Computed values

With r2SCAN + spin-orbit coupling, we obtain for Ir₂FeMg (P4/mmm, no. 123) a magnetocrystalline anisotropy energy per unit volume of 0.70 MJ/m³ and a magnetocrystalline energy of 0.25 meV per magnetic atom.

With r²SCAN, we obtain for the 197Au Mössbauer effect in AuYSb (P6₃/mmc, no. 194) a gold quadrupole splitting Δ of -0.77 mm/s, an EFG V_zz (Au) of -7.25 ×10²¹ V/m² and an asymmetry parameter η of the Au EFG tensor of 0.00.